Y2Co2Ge2C (C2/m) by r²SCAN (remark: metallic, and in good metals electrons carry most of the heat) => bulk over shear modulus 1.67, longitudinal sound speed 5.61 km/s, transverse sound speed 3.24 km/s, mean sound speed 3.59 km/s, Debye temperature 424 K, minimum lattice thermal conductivity 1.1 W/(m K)
Co5In (Cmmm) by r²SCAN => electrons per atom (filled shells, Co 3d) 7.7, band centre from the Fermi level (filled shells, Co 3d) -3.08 eV, electrons per atom (filled shells, In 5s) 1.3, band centre from the Fermi level (filled shells, In 5s) -7.24 eV, electrons per atom (filled shells, In 5p) 2.9, band centre from the Fermi level (filled shells, In 5p) -4.12 eV